DFT results

Q: What does a calculation of effective masses (r²SCAN on HSE06's structure, without spin-orbit coupling) give for scheelite-type YAsO4 in I41/a?
A: The effective hole mass mh* along the direction of smallest mass is 2.96 m_e, the mh* along the heaviest direction is 8.01 m_e, the splitting between the top two valence bands at the VBM is 0.00 eV, the closest approach in energy of the next band to the lowest conduction band in the vicinity of the CBM is 1.23 eV and the closest approach in energy of the top valence band to the next lower band around the VBM is 0.00 eV.